{"compound": "orthorhombic CaZrO3", "space_group": "Pnma", "method": "AMSET without the carriers' screening of phonons (r2SCAN's bands fitted to HSE06's, with spin-orbit coupling)", "AMSET thermopower at 900 K for 10¹⁹ cm⁻³ hole doping [μV K⁻¹]": 694, "intrinsic hole–polar-phonon scattering rate at 900 K [per ps]": 1119.7, "fraction of hole scattering due to polar phonons in the pure crystal at 900 K [%]": 92, "best-to-worst-axis S²σ ratio at 900 K from AMSET, at the hole concentration that maximises the best-axis S²σ": 1.6}
{"compound": "AgZn2InS4", "space_group": "I-4", "system": "temperature: 900, bands: hse06, carriers: holes, doping: 19", "method": "AMSET without the carriers' screening of phonons (r2SCAN's bands fitted to HSE06's, with spin-orbit coupling)", "AMSET thermopower at 900 K for 10¹⁹ cm⁻³ hole doping [μV K⁻¹]": 556, "p-type PF_max (AMSET, 900 K) [μW/(cm K²)]": 14.2, "p-type PF_max (AMSET, best axis, 900 K) [μW/(cm K²)]": 15.0, "best-to-worst-axis S²σ ratio at 900 K from AMSET, at the hole concentration that maximises the best-axis S²σ": 1.2, "p-type zT_max at 900 K for an assumed κ_lat": 0.87}
{"compound": "pyrite-type MgSe2", "system": "temperature: 900, bands: hse06, carriers: holes, doping: 19", "method": "AMSET without the carriers' screening of phonons (r2SCAN's bands fitted to HSE06's, with spin-orbit coupling)", "AMSET thermopower at 900 K for 10¹⁹ cm⁻³ hole doping [μV K⁻¹]": 543, "p-type PF_max (AMSET, 900 K) [μW/(cm K²)]": 17.7, "p-type PF_max (AMSET, best axis, 900 K) [μW/(cm K²)]": 17.7, "best-to-worst-axis S²σ ratio at 900 K from AMSET, at the hole concentration that maximises the best-axis S²σ": 1.0, "p-type zT_max at 900 K for an assumed κ_lat": 1.04}
{"compound": "MgSb4Se7", "space_group": "P-3m1", "system": "temperature: 900, bands: hse06, carriers: holes, doping: 19", "method": "AMSET without the carriers' screening of phonons (r2SCAN's bands fitted to HSE06's, with spin-orbit coupling)", "AMSET thermopower at 900 K for 10¹⁹ cm⁻³ hole doping [μV K⁻¹]": 237, "p-type PF_max (AMSET, 900 K) [μW/(cm K²)]": 5.1, "p-type PF_max (AMSET, best axis, 900 K) [μW/(cm K²)]": 7.9, "best-to-worst-axis S²σ ratio at 900 K from AMSET, at the hole concentration that maximises the best-axis S²σ": 7.8, "p-type zT_max at 900 K for an assumed κ_lat": 0.24}
{"compound": "Ga2SnTe", "space_group": "I-42d", "method": "AMSET without the carriers' screening of phonons (r2SCAN's bands fitted to HSE06's, with spin-orbit coupling)", "AMSET thermopower at 900 K for 10¹⁹ cm⁻³ hole doping [μV K⁻¹]": 393, "intrinsic hole–polar-phonon scattering rate at 900 K [per ps]": 32.6, "fraction of hole scattering due to polar phonons in the pure crystal at 900 K [%]": 77, "AMSET electrical conductivity at 900 K for a hole concentration of 10¹⁹ cm⁻³ [S/cm]": 126}
{"compound": "Ba11(CN2)2N6", "space_group": "Pnn2", "system": "temperature: 900, bands: hse06, carriers: holes, doping: 19", "method": "AMSET without the carriers' screening of phonons (r2SCAN's bands fitted to HSE06's, with spin-orbit coupling)", "AMSET thermopower at 900 K for 10¹⁹ cm⁻³ hole doping [μV K⁻¹]": 542, "p-type PF_max (AMSET, 900 K) [μW/(cm K²)]": 1.3, "p-type PF_max (AMSET, best axis, 900 K) [μW/(cm K²)]": 3.8, "best-to-worst-axis S²σ ratio at 900 K from AMSET, at the hole concentration that maximises the best-axis S²σ": 65.7, "p-type zT_max at 900 K for an assumed κ_lat": 0.11}
{"compound": "CuHg2AlTe4", "space_group": "I-4", "system": "temperature: 900, bands: hse06, carriers: holes, doping: 19", "method": "AMSET without the carriers' screening of phonons (r2SCAN's bands fitted to HSE06's, with spin-orbit coupling)", "AMSET thermopower at 900 K for 10¹⁹ cm⁻³ hole doping [μV K⁻¹]": 412, "p-type PF_max (AMSET, 900 K) [μW/(cm K²)]": 17.5, "p-type PF_max (AMSET, best axis, 900 K) [μW/(cm K²)]": 17.6, "best-to-worst-axis S²σ ratio at 900 K from AMSET, at the hole concentration that maximises the best-axis S²σ": 1.0, "p-type zT_max at 900 K for an assumed κ_lat": 0.89}
{"compound": "MgBeSi2As4", "space_group": "I-4", "system": "temperature: 900, bands: hse06, carriers: holes, doping: 19", "method": "AMSET without the carriers' screening of phonons (r2SCAN's bands fitted to HSE06's, without spin-orbit coupling)", "AMSET thermopower at 900 K for 10¹⁹ cm⁻³ hole doping [μV K⁻¹]": 517, "p-type PF_max (AMSET, 900 K) [μW/(cm K²)]": 53.7, "p-type PF_max (AMSET, best axis, 900 K) [μW/(cm K²)]": 56.1, "best-to-worst-axis S²σ ratio at 900 K from AMSET, at the hole concentration that maximises the best-axis S²σ": 1.1, "p-type zT_max at 900 K for an assumed κ_lat": 2.19}